Calculated properties

Al3Co2Nb (110) (space group P4/mmm) (8.0 Å film) was studied in HSE (remark: doubtful: it includes the strain energy of another functional's geometry), where its E_surf equals 2.32 J/m².

C2Hf2Ti (001) (space group C2/m) (11.7 Å film) was studied in r2SCAN+SOC (remark: doubtful: it includes the strain energy of another functional's geometry), where its E_surf equals 2.17 J/m².

Within HSE, C2CsN5 (001) (space group C2/c) (9.0 Å film) is found to have an E_surf of 0.05 J/m².

Within optB88-vdW, Hf4MoPd (110) (space group P4/mmm) (7.0 Å film) (remark: doubtful: it includes the strain energy of another functional's geometry) is found to have an E_surf of 1.95 J/m².